First-principles data

SrMn(SeO4)2 [R-3, no. 148]; r²SCAN+U; Sr-site Vzz: -0.118 ×10²¹ V/m²; asymmetry parameter η of the Sr EFG tensor: 0.00; size of the Sr NMR quadrupolar coupling CQ: 0.868 MHz; highest pure quadrupole resonance frequency of strontium: 0.145 MHz; Mn-site Vzz: -1.05 ×10²¹ V/m²; asymmetry parameter η of the Mn EFG tensor: 0.00
Sr2ZnUS5 [Cmc21, no. 36]; r²SCAN; nearest-neighbour Zn–S distance: 2.25 Å; nearest-neighbour U–S distance: 2.64 Å; nearest-neighbour Sr–S distance: 2.96 Å